According to MACE-MPA-0+D3(BJ) (machine-learned potential), cubic K2SeBr6 (potassium hexabromoselenate) in Fm-3m, no. 225 (under uniaxial strain of -1% in the [111] direction) has an E(ε) − E(0) of 0.278 meV atom⁻¹ and a uniaxial tensile stress (negative in compression) of -0.280 GPa.